Simulation summary

1. GaIn<sub>2</sub>P<sub>3</sub> (P3m1): PBEsol atomic volume 23.6 Å³ per atom